## tetragonal ZrRh5In4 (110) (P4/mmm, tetragonal), 4.6 Å thick film
r²SCAN results
E_vac − E_F: 4.43 eV

## tetragonal CuAlSe2 (P42/m, tetragonal), zinc incorporated on the copper sublattice, 1 out of 8
GGA-PBEsol results
remark: doubtful: the cell's symmetry or starting geometry may have kept it from a lower structure
substitutional energy: 0.96 eV

## monoclinic Na5InS4 (P21/m, monoclinic), tin incorporated on the indium sublattice, 1 out of 4
GGA-PBEsol results
remark: doubtful: the moment doesn't fit the electron count, so bands are partly filled on this k-mesh
computed largest spacing between adjacent energy levels near the Fermi level: 1.467 eV
computed electronic gap between occupied and empty levels: 0.000 eV

## CaPd4Al6 (P-6m2), Pt substituting for Pd (9-fold site), 1 in 12
SevenNet-l3i5 (machine-learned potential) results
substitutional energy: -0.96 eV

## monoclinic Sb2S2Se (C2/m, monoclinic), neutral sulfur vacancy (2-fold site), 30-atom simulation cell, with respect to the elemental phases
LDA results
remark: doubtful: it includes the strain energy of another functional's geometry
energy of formation: 1.83 eV

## Y2Pt3PdGa2 (P3m1), neutral Ga interstitial, 32-atom cell
HSE results
DOS near E_F (about ±0.4 eV): 0.379 states/eV per atom

## Hf2WGa3 (R-3m)
HSE results
DOS near E_F (about ±0.4 eV): 0.394 states/eV per atom
Voigt–Reuss–Hill shear modulus: 95.04 GPa
aggregate Young's modulus Y (VRH): 237.5 GPa
C11: 262.6 GPa
C12: 92.87 GPa
C13: 106.4 GPa

## hexagonal IrCo3 (11-20) (P-6m2, hexagonal), 6.4 Å thick film
r²SCAN results
net spin moment: 1.57 μB per atom

## triclinic SrPS4 (001) (P-1, triclinic), 14.9 Å thick film
HSE12 results
IP: 7.03 eV

## monoclinic SrAgCrTe3 (010) (P21/m, monoclinic), 8.4 Å thick film
LDA results
remark: doubtful: it includes the strain energy of another functional's geometry
surface energy σ: 0.67 J/m2

## YSn3, (111) surface slab, thickness ≈ 11 Å, Pb substituted for the outermost Sn
rev-vdW-DF2 results
E_vac − E_F: 3.95 eV

## trigonal TaPt3Se8 (P-3m1, trigonal), sulfur incorporated on the selenium sublattice (site 2 of 4), 1 out of 24
OFR2 results
DOS near E_F (about ±0.4 eV): 0.244 states/eV per atom